First-principles data

Q: What does DFT-LDA give for Al₄PAs₃ in Amm2, no. 38?
A: The mean electron effective mass is 0.36 electron masses.

Task: estimate the rSCAN result for KCsTeCl₆ in F4̄3m, no. 216.
Answer: mean electron effective mass 0.69 electron masses

Task: estimate the LDA (VWN) result for a sheet of platinum(IV) sulfide (PtS₂) in P3̄m1, no. 164 (N = 4 layers).
Answer: mean electron effective mass 0.35 electron masses

Q: What does BLYP give for Al3InP2AsSb in Pmm2?
A: The mean electron effective mass is 0.10 electron masses.

Q: What does DFT-LDA give for CdAlInO4 in Imma?
A: The mean electron effective mass is 0.23 electron masses.

Task: estimate the DFT-LDA result for 4H-tin(IV) sulfide.
Answer: mean electron effective mass 0.34 electron masses

Q: What does DFT-LDA give for InSbSe3 in R3m?
A: The mean electron effective mass is 0.22 electron masses.

Task: estimate the PBE+D3(BJ) result for a sheet of Bi₂Sb₂SeTe₅ in Pm, no. 6 (N = 3 layers).
Answer: mean electron effective mass 0.09 electron masses

Q: What does DFT (PBEsol) give for Zr₄Ca₃BaO₁₂ in P4̄2m, no. 111?
A: The mean electron effective mass is 0.93 electron masses.

Task: estimate the r2SCAN meta-GGA result for Rb₃CsCl₄ in Im3̄m, no. 229.
Answer: mean electron effective mass 0.37 electron masses

Q: What does DFT (PBE) give for AlGaInAs₃ in Imm2, no. 44 (remark: doubtful: the gap is so narrow that the bands may be inverted)?
A: The mean electron effective mass is 0.02 electron masses.

Q: What does DFT (PBE) give for Nb₃Na₂KO₉ in P3m1, no. 156?
A: The mean electron effective mass is 0.83 electron masses.

Experimentally, CdS (hexagonal, P63mc) has an electron mass of 0.21 m_e.
Q: What does DFT (PBEsol) give for zinc blende cadmium sulphide?
A: The mean electron effective mass is 0.11 electron masses.

Task: estimate the AM05 result for Cd4HgZnSe3Te3 in Cm (remark: doubtful: the gap is so narrow that the bands may be inverted).
Answer: mean electron effective mass 0.04 electron masses

Q: What does DFT (PBEsol) give for La2YLuO6 in P3m1?
A: The mean electron effective mass is 1.01 electron masses.

Task: estimate the PBE+D3(BJ) result for a sheet of CdI2-type nickel dioxide (N = 4 layers).
Answer: mean electron effective mass 0.83 electron masses